Calculated properties

vdW-DF-cx gives orthorhombic NbSr3N3 (Cmcm) an electron band mass of 0.74 m0.
WC predicts that bcc Ar has an electron band mass of 0.62 m0. Experiment gives Ar (solid, Fm-3m) an electron mass of 0.5 m_e (from Wannier series of Xe impurity, impurity exciton spectra).
TASK gives InGaAl8As4P6 (Pm) (+1.5% biaxial strain in the (001) plane) (remark: doubtful) an electron band mass of 0.34 m0.
WC predicts that tetragonal AlBN2 (P-4m2) (biaxial ε_∥ = -3%, (110) plane) has an electron band mass of 0.40 m0.
r²SCAN+D3(BJ) predicts that triclinic Li4H16Sb3PC4O12 (P1) has an electron band mass of 0.64 m0.
r²SCAN+rVV10 gives AlB4N3P2 (Fmm2) an electron band mass of 0.44 m0.
rSCAN gives trigonal ordered Mg0.5Zn0.5O (P3m1) (+3% [11-20] uniaxial strain) an electron band mass of 0.27 m0.
r²SCAN gives triclinic CdZn5S2Se4 (P1) an electron band mass of 0.14 m0.
GGA-PBEsol predicts that monoclinic ZnCdCs4Ge2 (C2/m) (biaxial ε_∥ = +1.5%, (001) plane) (remark: doubtful: the gap is so narrow that the bands may be inverted) has an electron band mass of 0.38 m0.
GGA-PBEsol gives orthorhombic Ge2N2O (Cmc21) (-1% [010] uniaxial strain) an electron band mass of 0.32 m0.
r²SCAN+D3(BJ) predicts that Si2HCl5 (P21/c) (at 1.5 GPa) (remark: doubtful) has an electron band mass of 2.16 m0.
v2-sregTM predicts that rhombohedral ZnAs2Te (R3m) (+1% biaxial strain parallel to (0001), zero out-of-plane strain) (remark: doubtful) has an electron band mass of 0.16 m0.
r²SCAN predicts that BeCN2 (I-42d) (-0.75% biaxial strain in the (001) plane) has an electron band mass of 0.91 m0.
r²SCAN gives CdAl4SbAs3Se (Pm) (+2.25% biaxial strain in the (100) plane, other dimensions held) an electron band mass of 0.11 m0.
GGA-PBEsol gives monoclinic Ga3In3AsN5 (Pm) (remark: doubtful: the gap is so narrow that the bands may be inverted) an electron band mass of 0.05 m0.
GGA-PBEsol gives YCuF6 (R-3) (remark: doubtful) an electron band mass of 1.88 m0.